amorphous MoO3 with 4.1 OH per nm² (a model of molybdenum's native oxide), reaction [C2H3O2]* + Hf(NMe2)4 → NMe2* + [C2H3O2]Hf(NMe2)3* (Hf(NMe2)4 = tetrakis(dimethylamido)hafnium) at a full inhibitor layer of acetic acid (bound by AcOH + OH* → C2H3O2* + H2O; 4.1 per nm²), 1.46 nm² cell; optB88-vdW//r²SCAN+rVV10 (remark: not checked against measurements; a structure isn't fully relaxed; one patch of a glass that a learned potential made; the reference layer relaxed to a lower form); E(adsorbed products) − E(separated reactants) -1.36 eV
surface reaction CH₃C(O)₂CHC(CH₃)O(ads) → acac(ads) + O(ads) on Mo(111), acac: acetylacetonate; RPBE//rev-vdW-DF2 (remark: not checked against measurements); energy change of the surface reaction, each species adsorbed on its own -0.61 eV
CH₃N(CH)NH* dissociation to CH₃N(CH)N* + H* at the (111) surface of platinum; rev-vdW-DF2 (remark: not checked against measurements); energy change of the surface reaction, each species adsorbed on its own 0.21 eV
Nb(110) with 0.8 Br per nm² on its terrace, etch step *NbBr4 + *Br → NbBr5(g) (the Nb is an adatom, and takes Br from the terrace), 1.23 nm² cell; RPBE//r²SCAN+rVV10 (remark: not checked against measurements; its electronic state is in doubt); reaction energy to the adsorbed product in its lowest form found 0.65 eV; desorption energy of the gaseous product relative to its most stable adsorbed state found 4.54 eV
Ru(CO)₂(a) → Ru(CO)(a) + CO(a) on the ruthenium (101̄1) surface; RPBE//rev-vdW-DF2 (remark: this method puts whole depositions too far uphill); energy change of the surface reaction, each species adsorbed on its own -0.16 eV
formation of MoO(NH₂)Cl₄* and H* from MoO(NH₃)Cl₄* on the Mo/N-terminated β-Mo₂N(001) slab; r²SCAN+rVV10//rev-vdW-DF2 (remark: this method puts whole depositions too far uphill; may include the slab's own magnetism); energy change of the surface reaction, each species adsorbed on its own -0.23 eV
elementary step CH₃CNHCH₂* → CH₃CNCH₂* + H* at the Ni/Si-terminated (111) surface of NiSi; RPBE//rev-vdW-DF2 (remark: not checked against measurements); energy change of the surface reaction, each species adsorbed on its own -0.17 eV
amorphous SiO₂ with 4.1 OH/nm², reaction [C2H3O2]* + Mo(NMe2)4 → NMe2* + [C2H3O2]Mo(NMe2)3 (Mo(NMe2)4 = tetrakis(dimethylamido)molybdenum) at a full inhibitor layer of acetic acid (bound by AcOH + OH* → C2H3O2* + H2O; 3.4 per nm²), less one molecule per cell,, 1.45 nm² cell; r²SCAN+rVV10 (remark: not checked against measurements; one patch of a glass that a learned potential made; the slab has a lower form); E(adsorbed products) − E(separated reactants) -0.81 eV; reaction energy including product desorption, relative to the separated reactants -0.12 eV
reaction Ti(N(CH3)2)2* → Ti(N(CH3)2)* + N(CH3)2* on N/Ti-terminated TiN(100); rev-vdW-DF2 (remark: this method puts whole depositions too far uphill); energy change of the surface reaction, each species adsorbed on its own 1.71 eV
stepped Si(001)-(2×1) with nonrebonded SB steps, H-terminated except at the reaction site, reaction SiH2Cl* + H* → SiH2* + HCl(g) (elimination from an adsorbed fragment; the group's Cl leaves with the other site's H) at two neighbouring atoms of a step's edge (Si-SiH2Cl and Si-H), 4.73 nm² cell; r²SCAN+rVV10 (remark: not checked against measurements; the path's product lies well above the lowest); reaction energy ΔE_r to the isolated products 3.33 eV; energy change of reaction up to the adsorbed products 2.90 eV; desorption energy of the gas-phase product 0.43 eV
elementary step AlHI₂* → AlI₂* + H* at the Al/Sc-terminated (111) surface of Al₃Sc; r²SCAN+rVV10//rev-vdW-DF2 (remark: this method puts whole depositions too far uphill); energy change of the surface reaction, each species adsorbed on its own -0.22 eV
the reaction SiH3CH3* → SiH2CH3* + H* on Si-terminated MnP-type RhSi(011) (axes b < a < c); optB88-vdW//rev-vdW-DF2 (remark: not checked against measurements); energy change of the surface reaction, each species adsorbed on its own -1.02 eV